[r2SCAN+U] tetragonal cobalt tantalate (CoTa2O6) (P4_2/mnm, #136): formation energy from the elements = -2.81 eV atom⁻¹